cubic SnO2 [Fd-3m, cubic] by GW (G0W0 from PBEsol) → theoretical band gap 3.75 eV [experiment: SnO2 (phase not stated): band gap = 3.5 eV (before swift heavy ion irradiation)]